Crystal; Space group; Case; Theory; Remark; Result
elemental silicon (Si); Fd3̄m; 30° Shockley partial dislocation with an Cl interstitial, Burgers vector 1/6⟨112⟩, line along ⟨110⟩, glide plane (111), core structure: glide set, with its core atoms paired along the line, one defect per 15.4 Å of line; HSE06 on r2SCAN geometries; the same calculation in r2SCAN missed its lab check; "defect–dislocation binding energy at midgap EF, q = -1 at the core and q = +1 in the bulk, positive for attraction 2.01 eV; defect–dislocation binding energy for q = +1, positive for attraction 1.67 eV"
gallium monoarsenide (GaAs); F4̄3m; Ga-core 30° Shockley partial with Ga on the As site,, Burgers vector 1/6⟨112⟩, line along ⟨110⟩, glide plane (111), core structure: glide set, with its core atoms paired along the line, one defect per 16.0 Å of line; r2SCAN meta-GGA; this method missed its lab check in Si; "binding energy to the dislocation (positive = attractive) at a Fermi level 0.18 eV above the VBM 1.00 eV; binding energy to the dislocation (positive = attractive) at a Fermi level 0.88 eV above the VBM 0.21 eV"